Relaxed structures from a DFT study of an adatom of Pd on free-standing monolayer 1T-PtS2

They can include metastable forms and reference structures, such as a clean host or a free molecule. Learned potentials proposed many of the starting structures, and made any amorphous part.

A slab (PdPt25S50, charge -1, net moment 1 μB), relaxed in HSE06:
76
Lattice="17.6268 0 0 -8.8134 15.2653 0 0 0 18" pbc="T T F"
S 1.806 1.042 7.028
S 15.822 1.042 7.028
S 8.814 13.181 7.028
S 5.316 1.024 7.056
S 8.814 1.015 7.073
S 12.311 1.024 7.056
S 0 4.062 7.089
S 3.545 4.092 7.056
S 7.072 4.083 7.058
S 10.556 4.083 7.058
S 14.082 4.092 7.056
S -1.76 7.123 7.083
S 1.76 7.123 7.083
S 5.286 7.125 7.073
S 8.814 7.1 7.058
S 12.341 7.125 7.073
S 10.585 10.149 7.055
S -3.524 10.18 7.083
S 0 10.177 7.081
S 3.525 10.18 7.083
S 7.043 10.15 7.056
S -5.296 13.235 7.09
S -1.765 13.228 7.083
S 1.765 13.228 7.083
S 5.296 13.235 7.09
Pt 0.001 0 8.163
Pt 3.535 0.018 8.293
Pt 7.051 0.001 8.302
Pt 10.577 0.001 8.303
Pt 14.093 0.018 8.293
Pt 1.783 3.052 8.293
Pt 5.288 3.053 8.288
Pt 8.814 3.054 8.292
Pt 12.339 3.053 8.288
Pt 15.845 3.052 8.293
Pt -3.525 6.106 8.302
Pt 0 6.1 8.309
Pt 3.526 6.106 8.302
Pt 7.052 6.106 8.292
Pt 10.576 6.106 8.292
Pt -5.288 9.159 8.302
Pt -1.763 9.159 8.307
Pt 1.763 9.159 8.307
Pt 5.289 9.159 8.302
Pt 8.814 9.159 8.288
Pt -3.531 12.216 8.309
Pt 0 12.213 8.307
Pt 3.531 12.216 8.309
Pt 7.062 12.196 8.293
Pt 10.566 12.195 8.293
S 0.001 1.976 9.515
S 3.527 2.037 9.524
S 7.052 2.037 9.518
S 10.576 2.037 9.518
S 14.101 2.036 9.524
S -1.766 5.084 9.531
S 1.767 5.084 9.531
S 5.29 5.088 9.518
S 8.814 5.089 9.515
S 12.337 5.088 9.518
S -3.523 8.143 9.534
S 0 8.141 9.532
S 3.524 8.143 9.534
S 7.052 8.14 9.518
S 10.575 8.14 9.518
S -5.293 11.194 9.531
S -1.763 11.195 9.532
S 1.764 11.195 9.532
S 5.294 11.194 9.531
S 8.814 11.193 9.524
S 0 14.246 9.534
S -7.102 14.277 9.517
S -3.527 14.253 9.531
S 3.527 14.253 9.531
S 7.103 14.277 9.515
Pd 0.009 -0.001 10.972

A slab (PdPt25S50, charge -1, net moment 1 μB), relaxed in HSE06:
76
Lattice="17.6268 0 0 -8.8134 15.2653 0 0 0 18" pbc="T T F"
S 15.639 1.144 7.064
S 12.269 1.039 7.205
S 14.051 4.11 7.218
S 5.268 1.02 7.336
S 8.793 1.038 7.259
S 0.014 4.047 7.286
S 3.521 4.044 7.343
S 7.02 4.078 7.315
S 10.525 4.1 7.258
S -1.768 7.118 7.271
S 1.771 7.106 7.289
S 5.284 7.118 7.318
S 8.791 7.145 7.323
S 12.308 7.129 7.274
S -3.528 10.178 7.326
S 0.004 10.164 7.278
S 3.537 10.162 7.28
S 7.067 10.181 7.339
S -1.773 13.218 7.316
S 1.755 13.227 7.256
S 5.308 13.215 7.263
S 1.807 0.94 7.422
S 10.561 10.201 7.359
S -5.274 13.208 7.439
S 8.903 13.222 7.427
Pt 14.054 0.023 8.422
Pt 17.525 0.052 8.436
Pt 12.304 3.067 8.446
Pt 15.813 3.068 8.446
Pt 10.558 0.004 8.473
Pt 8.795 3.059 8.508
Pt -0.005 6.09 8.5
Pt 3.518 6.095 8.538
Pt 7.038 6.109 8.548
Pt 10.558 6.113 8.517
Pt 14.084 6.109 8.486
Pt -1.753 9.143 8.515
Pt 1.768 9.149 8.504
Pt 12.344 9.147 8.543
Pt 5.287 9.162 8.535
Pt 0.012 12.201 8.506
Pt 3.529 12.213 8.483
Pt 7.061 12.228 8.548
Pt -1.75 15.259 8.526
Pt 1.756 3.026 8.559
Pt 5.279 3.045 8.567
Pt 8.809 9.168 8.577
Pt -3.494 12.187 8.594
Pt -7.005 12.189 8.687
Pt -5.236 15.223 8.667
S 14.056 2.045 9.647
S -0.074 2.031 9.703
S 10.571 2.034 9.697
S -1.78 5.087 9.713
S 12.33 5.082 9.706
S -3.51 8.124 9.745
S 0.008 8.125 9.727
S 3.516 8.141 9.747
S 1.777 11.189 9.718
S 5.266 11.208 9.739
S 0.019 14.233 9.733
S 3.511 14.251 9.694
S 6.991 14.319 9.67
S 3.519 2.034 9.82
S 7.064 2.024 9.759
S 1.741 5.09 9.751
S 5.279 5.092 9.781
S 8.808 5.085 9.755
S 7.035 8.142 9.782
S 10.584 8.13 9.774
S -5.219 11.119 9.841
S -1.708 11.159 9.766
S 8.791 11.196 9.829
S -3.424 14.223 9.824
S -6.509 13.951 10.218
Pd 0.706 0.062 10.936

A slab (PdPt25S50, charge +2, net moment 2 μB), relaxed in rev-vdW-DF2:
76
Lattice="17.756 0 0 -8.878 15.3771 0 0 0 18" pbc="T T F"
S 15.98 0.969 7.011
S 0.049 4.128 7.011
S 14.156 4.128 7.011
S 5.323 7.173 7.04
S 8.882 7.174 7.04
S 7.103 10.256 7.04
S 1.758 1.035 7.113
S 5.319 1.015 7.114
S 8.886 1.015 7.114
S 12.447 1.035 7.113
S 3.546 4.081 7.087
S 7.103 4.077 7.076
S 10.66 4.081 7.087
S -1.775 7.156 7.113
S 1.757 7.18 7.087
S 12.449 7.18 7.087
S -3.538 10.249 7.114
S -0.012 10.249 7.114
S 3.531 10.263 7.076
S 10.674 10.263 7.076
S -5.322 13.339 7.114
S -1.775 13.327 7.121
S 1.771 13.339 7.114
S 5.313 13.342 7.087
S 8.892 13.342 7.087
Pt -1.775 3.075 8.127
Pt 1.777 3.108 8.341
Pt 5.324 3.076 8.337
Pt 8.881 3.076 8.337
Pt 12.429 3.109 8.341
Pt 0.029 6.135 8.341
Pt 7.103 6.149 8.291
Pt 14.176 6.135 8.341
Pt 3.563 6.157 8.304
Pt 10.643 6.157 8.304
Pt -5.326 9.223 8.337
Pt 1.776 9.223 8.337
Pt 5.325 9.227 8.291
Pt 8.88 9.227 8.291
Pt -7.105 12.303 8.337
Pt 3.554 12.303 8.337
Pt 7.103 12.289 8.304
Pt 5.355 15.36 8.341
Pt 8.85 15.36 8.341
Pt 3.539 0.007 8.362
Pt 7.103 0.001 8.36
Pt 10.666 0.007 8.362
Pt -1.775 9.212 8.362
Pt -3.552 12.301 8.36
Pt 0.001 12.301 8.36
S 7.103 8.201 9.528
S -0.062 2.086 9.566
S 3.539 2.068 9.602
S 7.103 2.067 9.588
S 10.666 2.068 9.602
S 14.268 2.087 9.565
S -1.775 5.054 9.566
S 1.806 5.143 9.584
S 5.333 5.146 9.552
S 8.873 5.146 9.552
S 12.399 5.143 9.585
S -3.56 8.181 9.602
S 0.009 8.181 9.602
S 3.572 8.196 9.552
S 10.634 8.196 9.552
S -5.341 11.268 9.588
S -1.775 11.266 9.6
S 1.79 11.268 9.588
S 5.342 11.262 9.552
S 8.863 11.262 9.552
S 7.103 14.317 9.584
S -7.124 14.354 9.602
S -3.56 14.357 9.601
S 0.009 14.357 9.601
S 3.573 14.354 9.602
Pd -1.775 3.076 10.989

A slab (PdPt25S50, charge +1, net moment 1 μB), relaxed in rev-vdW-DF2:
76
Lattice="17.756 0 0 -8.878 15.3771 0 0 0 18" pbc="T T F"
S 1.812 1.046 6.936
S 5.333 1.02 6.976
S 8.878 1.018 6.974
S 12.425 1.022 6.975
S 15.956 1.04 6.959
S -0.006 4.084 7.021
S 3.55 4.108 6.976
S 7.111 4.105 6.956
S 10.667 4.107 6.968
S 14.231 4.099 7.017
S -1.768 7.171 7.019
S 1.763 7.169 7.006
S 5.321 7.179 6.974
S 8.891 7.184 6.968
S 12.446 7.185 6.998
S -0.008 10.246 7.01
S 3.541 10.245 6.989
S 7.098 10.249 6.975
S -3.551 10.26 7.019
S 10.665 10.274 7.016
S -5.344 13.33 7.021
S -1.788 13.32 7.006
S 1.766 13.321 6.989
S 5.32 13.323 6.969
S 8.879 13.297 6.959
Pt 0.004 0.002 8.129
Pt 3.568 0.029 8.235
Pt 7.106 0.004 8.231
Pt 1.809 3.074 8.235
Pt 5.347 3.087 8.207
Pt 8.885 3.079 8.207
Pt 12.429 3.077 8.224
Pt 3.557 6.151 8.231
Pt 7.109 6.155 8.207
Pt 10.659 6.154 8.222
Pt 1.772 9.222 8.246
Pt 5.324 9.225 8.225
Pt 8.879 9.225 8.224
Pt -0.005 12.3 8.246
Pt 3.547 12.299 8.226
Pt 7.097 12.294 8.214
Pt 1.773 15.375 8.226
Pt 5.318 15.375 8.215
Pt 15.964 3.057 8.268
Pt -3.548 6.147 8.255
Pt 0.001 6.14 8.264
Pt -5.328 9.23 8.254
Pt -1.778 9.225 8.261
Pt -3.56 12.307 8.264
Pt 10.629 12.296 8.268
S 7.125 14.365 9.436
S 0.078 2.001 9.489
S 14.186 2.031 9.488
S 3.583 2.068 9.476
S 7.114 2.065 9.458
S 10.655 2.057 9.457
S -1.777 5.111 9.515
S 1.793 5.118 9.495
S 5.346 5.128 9.458
S 8.881 5.127 9.453
S 12.419 5.121 9.483
S -3.561 8.195 9.498
S 0.001 8.195 9.5
S 3.559 8.197 9.479
S 7.109 8.198 9.457
S 10.645 8.194 9.483
S -5.341 11.282 9.515
S -1.78 11.28 9.5
S 1.779 11.278 9.483
S 5.327 11.278 9.468
S 8.852 11.27 9.487
S -7.106 14.443 9.488
S -3.549 14.371 9.495
S 0.001 14.36 9.479
S 3.553 14.351 9.468
Pd 0.731 0.421 11.064

A slab (PdPt25S50), relaxed in rev-vdW-DF2:
76
Lattice="17.756 0 0 -8.878 15.3771 0 0 0 18" pbc="T T F"
S 1.823 1.052 7.029
S 15.932 1.052 7.03
S 8.878 13.272 7.03
S 5.343 1.029 7.104
S 8.878 1.022 7.117
S 12.413 1.029 7.105
S 0 4.095 7.108
S 3.562 4.113 7.105
S 7.106 4.103 7.108
S 10.65 4.102 7.108
S 14.194 4.112 7.105
S -1.775 7.176 7.12
S 1.775 7.176 7.12
S 5.324 7.178 7.117
S 8.878 7.172 7.108
S 12.432 7.178 7.117
S 7.097 10.236 7.105
S 10.658 10.236 7.105
S -3.551 10.252 7.12
S 0 10.251 7.121
S 3.551 10.252 7.12
S -5.332 13.329 7.108
S -1.777 13.326 7.12
S 1.776 13.326 7.12
S 5.331 13.33 7.108
Pt 0 0 8.168
Pt 3.552 0.011 8.338
Pt 14.204 0.011 8.338
Pt 1.785 3.071 8.338
Pt 5.332 3.079 8.349
Pt 12.423 3.079 8.349
Pt 15.971 3.071 8.338
Pt 8.878 9.22 8.349
Pt 7.111 12.296 8.338
Pt 10.644 12.296 8.338
Pt 7.103 0 8.362
Pt 10.653 0 8.362
Pt 8.878 3.076 8.356
Pt 0 6.145 8.36
Pt -3.552 6.151 8.362
Pt 3.552 6.151 8.362
Pt 7.103 6.151 8.356
Pt 10.653 6.151 8.356
Pt -5.327 9.226 8.362
Pt -1.776 9.226 8.365
Pt 1.776 9.226 8.365
Pt 5.327 9.226 8.362
Pt -3.557 12.305 8.361
Pt 0 12.302 8.365
Pt 3.556 12.305 8.361
S 0 1.991 9.564
S 3.551 2.05 9.587
S 7.102 2.053 9.602
S 10.653 2.053 9.602
S 14.204 2.05 9.587
S -1.775 5.112 9.602
S 1.775 5.112 9.602
S 5.329 5.124 9.602
S 8.878 5.126 9.599
S 12.427 5.124 9.602
S -3.551 8.201 9.61
S 0 8.197 9.608
S 3.551 8.201 9.61
S 7.105 8.2 9.602
S 10.651 8.2 9.602
S -5.338 11.284 9.602
S -1.78 11.279 9.608
S 1.779 11.279 9.608
S 5.338 11.284 9.602
S 8.878 11.276 9.587
S -7.154 14.381 9.564
S -3.563 14.358 9.602
S 0 14.352 9.611
S 3.563 14.358 9.602
S 7.153 14.381 9.565
Pd 8.875 15.374 10.971

A slab (PdPt25S50, charge -1, net moment 1 μB), relaxed in rev-vdW-DF2:
76
Lattice="17.756 0 0 -8.878 15.3771 0 0 0 18" pbc="T T F"
S 5.323 1.025 7.035
S 8.882 1.025 7.035
S 3.618 4.139 6.982
S 7.102 4.101 7.02
S 10.587 4.139 6.981
S -1.776 7.174 7.039
S 1.773 7.173 7.035
S 5.327 7.176 7.02
S 8.878 7.176 7.02
S 12.432 7.173 7.035
S 7.102 10.175 6.982
S -3.55 10.252 7.032
S -0.001 10.252 7.032
S 3.553 10.255 7.035
S 10.652 10.255 7.035
S -5.329 13.328 7.039
S -1.776 13.326 7.032
S 1.777 13.328 7.039
S 1.766 1.027 7.056
S 12.439 1.027 7.056
S 15.98 1.025 7.065
S -0.004 4.091 7.056
S 14.208 4.091 7.056
S 5.333 13.335 7.056
S 8.871 13.335 7.056
Pt 0.001 -0.001 8.308
Pt 3.55 0.002 8.286
Pt 7.102 0.001 8.276
Pt 10.654 0.002 8.287
Pt 14.204 0 8.308
Pt -1.776 3.077 8.308
Pt 1.781 3.079 8.285
Pt 5.327 3.078 8.27
Pt 8.877 3.078 8.27
Pt 12.423 3.079 8.284
Pt 0.001 6.149 8.287
Pt 3.554 6.15 8.27
Pt 14.203 6.149 8.287
Pt 7.102 6.151 8.263
Pt 10.651 6.15 8.27
Pt -5.328 9.226 8.276
Pt -1.776 9.226 8.279
Pt 1.776 9.226 8.276
Pt 5.329 9.224 8.27
Pt 8.876 9.224 8.271
Pt -3.552 12.302 8.279
Pt 0 12.302 8.279
Pt 3.553 12.301 8.287
Pt 7.102 12.295 8.285
Pt 10.651 12.301 8.286
S 7.102 2.046 9.526
S 3.554 2.059 9.52
S 10.65 2.059 9.52
S -1.776 5.134 9.539
S 1.784 5.124 9.52
S 5.329 5.127 9.509
S 8.876 5.127 9.509
S 12.42 5.124 9.52
S -3.553 8.205 9.525
S 0.001 8.205 9.525
S 3.548 8.203 9.526
S 7.102 8.199 9.51
S 10.657 8.203 9.526
S -5.325 11.274 9.525
S -1.776 11.277 9.524
S 1.773 11.274 9.525
S 5.332 11.27 9.52
S 8.872 11.27 9.52
S -7.096 14.348 9.539
S 3.544 14.348 9.539
S -3.548 14.351 9.525
S -0.004 14.351 9.525
S -0.068 2.011 9.611
S 14.272 2.011 9.611
S 7.103 14.431 9.611
Pd 15.976 1.027 11.019

A slab (PdPt25S50, charge -2), relaxed in rev-vdW-DF2:
76
Lattice="17.756 0 0 -8.878 15.3771 0 0 0 18" pbc="T T F"
S 5.451 1.097 6.916
S 12.305 1.097 6.916
S 8.878 7.032 6.915
S 8.879 1.023 6.988
S 0 4.095 7.044
S 3.542 4.093 7.026
S 7.102 4.102 6.988
S 10.655 4.101 6.988
S 14.215 4.093 7.026
S -1.772 7.178 7.025
S 1.773 7.178 7.025
S 5.329 7.188 7.026
S 12.428 7.188 7.026
S 0 10.248 7.025
S -3.556 10.255 7.044
S 3.556 10.254 7.043
S -1.786 13.322 7.026
S 1.787 13.322 7.026
S 1.754 0.998 7.094
S 16.002 0.998 7.094
S 7.115 10.284 7.094
S 10.641 10.284 7.094
S -5.361 13.321 7.094
S 5.361 13.322 7.093
S 8.878 13.327 7.153
Pt 7.103 0.005 8.248
Pt 10.654 0.005 8.249
Pt 5.331 3.073 8.248
Pt 8.878 3.076 8.228
Pt 12.426 3.073 8.249
Pt 7.107 6.149 8.248
Pt 10.65 6.149 8.248
Pt 3.563 0.007 8.283
Pt 14.194 0.006 8.283
Pt 1.778 3.072 8.295
Pt 15.979 3.072 8.295
Pt 0 6.15 8.276
Pt 3.553 6.15 8.265
Pt 14.203 6.15 8.265
Pt -1.776 9.227 8.276
Pt 1.777 9.227 8.276
Pt 5.331 9.227 8.295
Pt 8.878 9.213 8.283
Pt 12.425 9.227 8.295
Pt -3.553 12.305 8.295
Pt 0 12.304 8.265
Pt 3.554 12.305 8.295
Pt -7.104 12.303 8.385
Pt 7.104 12.303 8.384
Pt -8.878 15.375 8.385
S 3.573 2.048 9.509
S 14.184 2.048 9.51
S 7.107 2.053 9.477
S 10.649 2.053 9.477
S -1.78 5.135 9.521
S 1.781 5.135 9.521
S 5.323 5.128 9.515
S 8.878 5.121 9.477
S 12.434 5.128 9.515
S -3.546 8.193 9.521
S 0 8.201 9.521
S 3.546 8.193 9.521
S 7.116 8.184 9.509
S 10.641 8.184 9.509
S -1.765 11.276 9.521
S 1.766 11.276 9.521
S 0 14.347 9.515
S -3.542 14.372 9.509
S 3.543 14.372 9.509
S 0 2.078 9.57
S -5.303 11.263 9.57
S 5.303 11.262 9.569
S 8.877 11.358 9.706
S -7.17 14.313 9.704
S 7.171 14.312 9.705
Pd 8.876 13.326 11.085
